Calculated properties

Crystal  Symmetry  Functional  Density ρ [g/cc]  Mean distance to the closest neighbouring atom [Å]  Lattice parameter along the a axis [Å]  c lattice constant [Å]  First-shell ⟨d⟩ at the Al site [Å]
TaAlN  P4/nmm  DFT (PBE)  9.202  2.321  2.950  9.204  2.657